ZrHf2Se4Te2 (C2/m) | r2SCAN+D3(BJ) | average Zr-site bond length (6 nearest neighbors): 2.693 Å